compound  symmetry  method  result
W3MoS4Se4  P1  PET-MAD-S 1.6+D3(BJ) (machine-learned potential)  highest zone-center phonon frequency of the computed cell 407.6 cm⁻¹; enthalpy of mixing ΔH_mix from the Cm end members MoSSe and WSSe -0.052 meV atom⁻¹
ZnPt3Nb2  P4/mmm  SevenNet-0 (machine-learned potential)  highest zone-center phonon frequency of the computed cell 187.5 cm⁻¹